First-principles data

Calculations on the initial uptake of MoCl5 after the inhibitor bis(dimethylamino)dimethylsilane (100 Pa; a layer with a one-molecule gap in each cell wherever it stays) on Pt(111) (clean) vs. a-SiO2 (4.1 OH nm⁻²) (precursor supplied at 10 Pa) with transition-state theory on r²SCAN+rVV10 (no better than guessing on published processes) (remark: this method missed its lab check on sticking probabilities; first steps on ideal surfaces, not a film's selectivity; one patch of a glass that a learned potential made; the slab has a lower form; this approach missed its lab check on selectivity; uptake on Pt(111) may be too high) yield a log10 of the uptake rate ratio of Pt(111) to SiO2 at 250 °C of 4.9.